NiPd3 in P4/mmm was studied in DFT (r2SCAN), where its calculated energy gap equals 0.00 eV.